| crystal | symmetry | case | theory | result |
|---|---|---|---|---|
| Na₄Li₂Co₂O₅ | P4₂/mnm, #136 | - | r2SCAN+U | net magnetic moment 0.0 μB/atom |
| Ba₃Sr₂(BO₃)₃Cl | C222₁, #20 | spin polarisation off | DFT (r2SCAN) | volume 16 Å³/atom |
| TiTaFe₄Sn₂ | P4/mmm, #123 | - | DFT (r2SCAN) | net magnetic moment 0.0 μB/atom |
| SnSF₂ | P2₁/m, #11 | - | r2SCAN+rVV10 | net magnetic moment 0.0 μB/atom |
| SrHgSb₂O₇ | P4₁22, #91 | - | hybrid DFT (HSE06) | volume 13 Å³/atom |
| NbSn₂Bi | C2/m, #12 | - | r2SCAN+rVV10 | volume 25 Å³/atom |
| LuFeCo | Imma, #74 | - | DFT (r2SCAN) | volume 15 Å³/atom |
| InTi₃N₃ | P4/mmm, #123 | spin polarisation off | DFT (r2SCAN) | formation energy -1.5 eV/atom |
| Ti₂FeN | P4/nmm, #129 | - | DFT (r2SCAN) | formation energy -1.1 eV/atom |
| MgNiZrO4 | P2/c | - | r2SCAN+U | formation energy -2.8 eV/atom |
| ThMn12-type YFe₁₂ | - | - | DFT (r2SCAN) | lead of parallel spins with both orders on one structure 205.8 meV per magnetic atom; change of the lead of parallel spins for each 1% more volume 1.81 meV per magnetic atom; excess volume of parallel spins over the opposed order 1.45 %; size of the moments with parallel spins over that in the opposed order 1.07 |
| α-MnMoO4-type CrVO4 | C2/m | - | r2SCAN+U | shear modulus 63 GPa; Young's modulus 168 GPa |